According to DFT (r2SCAN), CaAu4As in F-43m has a calculated energy gap including spin-orbit interaction of 0.00 eV.